Computed values

4H-silicon carbide, pair made of a vanadium-for-silicon substitution and a gallium-for-silicon substitution, 4H polytype, charge -1, spin 1/2, on the hexagonal site of Si and the quasi-cubic site of Si, about Cs symmetry, nucleus: Si with 4 C at 1.84 to 1.90 Å, 3.12 Å from the atom with the most spin, mean of 2 alike; DD-PBE0 on HSE06 geometries (remark: the isotropic part lacks core polarization); ²⁹Si Fermi contact term -28.5 MHz; ²⁹Si dipolar hyperfine coupling T (A∥ = a_iso + 2T) -1.63 MHz
m-hafnia, Cr_Hf defect, charge state -1, 3 unpaired electrons, free-carrier scattering neglected, directionally averaged; HSE06 (partly with r²SCAN force constants) + T-matrix and Boltzmann transport (remark: the same calculation in r2SCAN missed its lab check on dopants that give free carriers; the defect's scattering is probably a little low; leaves out scattering by the defect's spin or reorientation; the host's anharmonic force constants fit less well than usual); lattice heat conductivity for 1 × 10¹⁷ defects per cubic centimetre at 300 K 13.1 W/m·K; 300 K lattice thermal conductivity at a defect density of 1E18 cm-3 13.0 W/m·K; phonon thermal conductivity at 300 K and a defect density of 1 × 10¹⁹ cm⁻³ 12.9 W/m·K; κ_latt(300 K) at a defect concentration of 1×10²⁰ cm⁻³ 11.9 W/m·K; lattice thermal conductivity at 300 K for a defect concentration of 1 × 10²¹ cm⁻³ 7.95 W/m·K
Ru(0001) with one fcc-bound H atom per top-layer Ru atom, Mo atom (in C12H31MoN4, which has no bond to the surface; bonded to 4 N) of reacted Mo(NtBu)2(NMe2)2 (turned into C12H31MoN4 (with H from the slab, with no bond to the surface)), surface concentration Γ = 0.63 nm⁻²; PBEsol ΔSCF on r²SCAN+rVV10 geometries (remark: not checked against measurements; other products may be lower; a charge-transfer final state, so the main line may lie higher; less sure for a transition metal in a compound); core-level Mo 3d5/2 binding-energy shift (relative to Mo bonded to 4 N in gaseous Mo(NtBu)2(NMe2)2, after adding the adsorbate-free surface's work function) 0.29 eV
reaction AlH3(N(CH3)3)* → AlH3* + N(CH3)3* on Al-terminated RuAl(100) precovered with 1.9 dmbd per nm², 1.61 nm² cell, dmbd: 2,3-dimethylbutadiene; optB88-vdW//rev-vdW-DF2 (remark: the same calculation in rev-vdW-DF2 missed its lab check on clean surfaces' barriers; only an estimate, as no saddle converged); activation energy from the adsorbed reactant 1.08 eV; E_TS − E(gas-phase reactant) -1.04 eV